{"formula": "acac(ads) + CH3OH(ads) → Hacac(ads) + CH3O(ads) on Rh(100)", "case": "Hacac: acetylacetone (enol), acac: acetylacetonate", "xc": "optB88-vdW//rev-vdW-DF2", "remark": "not checked against measurements", "surface reaction energy ΔE, each adsorbate in its own cell [eV]": -0.37}
{"formula": "densified amorphous SiO2", "case": "reaction Si-O + NH3 → Si-NH2 + H-O of one molecule with one Si-O bond, lowest found in a search over such bonds", "xc": "r2SCAN on r2SCAN+rVV10 geometries", "remark": "the same calculation in r2SCAN+rVV10 missed its lab check on reaction energies; the glass is a bond-switching model", "reaction energy ΔE referenced to the isolated molecule and the bare glass, negative if favorable [eV]": -0.05}
{"formula": "dissociation of adsorbed HCOOH into COOH* and H* on Ru(10-15) bearing 1.2 2,4-dimethylpentadienyl per nm²", "case": "1.69 nm² cell, dmpd: 2,4-dimethylpentadienyl", "xc": "rev-vdW-DF2", "remark": "not checked against measurements", "surface reaction energy ΔE, each adsorbate in its own cell [eV]": -0.55}
{"formula": "Si0.5Ge0.5(100)-(2×1):H (one H per dimer atom)", "case": "etch step (*Si)GeF3 + HF(g) → *SiH + GeF4(g) (HF breaking the last Ge-Si back bond; once the site has reacted with 2 HF), Ge center with bond distances of 1.73, 1.75 and 1.75 Å to F and 2.39 Å to Si before reaction, 2.39 Å bond cleaved, 1.22 nm² simulation cell", "xc": "RPBE//r2SCAN+rVV10", "remark": "not checked against measurements; may include the relief of strain in an etched pit; one random arrangement of the alloy", "reaction energy from separated reactants to separated products [eV]": -0.33, "reaction energy before product desorption (relative to isolated reactants) [eV]": -0.10, "desorption energy of the gas-phase product [eV]": -0.23}